Simulation summary

With harmonic transition-state theory on r2SCAN+rVV10//rev-vdW-DF2, we obtain for SiH$_{2}$Cl$_{2}$* → SiH$_{2}$Cl* + Cl* on Br-precovered, Si-terminated Mo$_{3}$Si(110) (7.4 Br/nm²) (in-plane cell area 1.35 nm²) (remark: the same calculation in rev-vdW-DF2 missed its lab check on clean surfaces' barriers) a log₁₀ of the forward rate constant k$_{f}$ (s⁻¹) at 200 °C of -13.7, a log₁₀ of the forward rate constant k$_{f}$ (s⁻¹) at 300 °C of -9.4, a log₁₀ of the forward rate constant k$_{f}$ (s⁻¹) at 400 °C of -6.4, a log10 of the reverse reaction rate per site in s⁻¹ at unit coverages and 300 °C of 3.2 and a log10 of the reactive sticking probability at 300 °C, assuming no blocking by the layer of -22.7.
Calculations on the reaction Mo(C6H6)2* → Mo(cyclo[CCHCHCHCHCH])(C6H6)* + H* on Si-terminated Mo5Si3(110) with harmonic transition-state theory on r2SCAN+rVV10//rev-vdW-DF2 (remark: the same calculation in rev-vdW-DF2 missed its lab check on barriers) yield a log₁₀ of the forward rate constant k$_{f}$ (s⁻¹) at 200 °C of 5.7, a log₁₀ of the forward rate constant k$_{f}$ (s⁻¹) at 300 °C of 6.8, a log₁₀ of the forward rate constant k$_{f}$ (s⁻¹) at 400 °C of 7.7, a log10 of the reverse reaction rate per site in s⁻¹ at unit coverages and 300 °C of -11.7 and a log10 of the reactive sticking coefficient at 300 °C of -0.1.
With harmonic transition-state theory on RPBE//rev-vdW-DF2, we obtain for Mo(NH3)(CO)6* dissociation to Mo(CO)6* + NH3* on β-Mo2N(001) (Mo/N termination) (remark: only an estimate, as no saddle converged) a log₁₀ of the forward rate constant k$_{f}$ (s⁻¹) at 200 °C of 11.4, a log₁₀ of the forward rate constant k$_{f}$ (s⁻¹) at 300 °C of 12.1 and a log₁₀ of the forward rate constant k$_{f}$ (s⁻¹) at 400 °C of 12.6.
With harmonic transition-state theory on r2SCAN+rVV10//rev-vdW-DF2, we obtain for the conversion of Ta(CH$_{3}$O)$_{2}$(NH$_{2}$)* to Ta(CH$_{3}$OH)(CH$_{3}$O)(NH)* on N-terminated ε-TaN(10$\bar{1}$1) (remark: the same calculation in rev-vdW-DF2 missed its lab check on barriers) a log₁₀ of the forward rate constant k$_{f}$ (s⁻¹) at 200 °C of -2.0, a log₁₀ of the forward rate constant k$_{f}$ (s⁻¹) at 300 °C of 0.5, a log₁₀ of the forward rate constant k$_{f}$ (s⁻¹) at 400 °C of 2.3 and a log10(k_−1/s⁻¹), reverse step, T = 300 °C of 7.7.